| formula | symmetry | functional | ε_1 at 633 nm | ε″(633 nm) |
|---|---|---|---|---|
| Sn4AsTeSe2 | P2/m, No. 10 | r2SCAN+rVV10 | -9.7 | 54 |